HSE06 on r2SCAN geometries predicts that an In atom (bonded to 5 O and 1 H; to 6 O without the defect; 2.00 Å from the defect) at interstitial H (charge -1; as H on metal; nearest metals In at 2.0 Å, In at 2.0 Å, Zn at 2.4 Å, Zn at 2.9 Å and In at 3.1 Å) in reduced-density amorphous InGaZnO₄ (ρ = 5.53 g cm⁻³) (remark: such values missed their lab check, which had only other elements; a learned potential made the glass; usually not the lowest form at this charge) has a ¹¹⁵In C_Q of -214 MHz.

r2SCAN+rVV10 predicts that the band of the scissor of NH2 bonded to Si (3 modes per cell) at the reacting site before the step N-H* + Hf(NEtMe)4 → N-Hf(NEtMe)3* + HNEtMe on α-cristobalite SiO₂(101) surface with 4.9 NH₂/nm² (A_cell = 1.6 nm²) (remark: not checked against measurements; one of several forms of this termination) has an infrared band strength per cell for out-of-plane polarisation of 89 km/mol.